ZnGeN2 [R3m], -2% uniaxial strain along [0001] / GGA-PBEsol / ΔE vs. the undeformed cell: 4.241 meV per atom / longitudinal stress in uniaxial tension (+) or compression (−): -5.757 GPa
CuSnZn2O4 [C2/m], -1.5% biaxial strain in the (001) plane / GGA-PBE / longest center-to-vertex distance in the Sn coordination polyhedron: 2.125 Å / lattice strain perpendicular to the (001) planes: 1.127 %